Computed values

| Crystal | System | Theory | Remark | BE(Ru 3d5/2) relative to the Fermi edge with single-line experimental calibration [eV] | EB(Ru 3d5/2) − EB(substrate Ru 3d5/2) [eV] |
|---|---|---|---|---|---|
| Ru(0001) with 1 ML of H in fcc sites | surface Ru atom (bonded to 3 H and 9 Ru, and to Al of the adsorbate; 0.1 Å above the adsorbate-free surface's top heavy atom; one of 2 alike) beside intact adsorbed AlHMe2, coverage 0.99 per nm² | RPBE ΔSCF on r2SCAN+rVV10 geometries | its lab check passed, but had no case like this; a bond of the surface opens | 279.81 | -0.19 |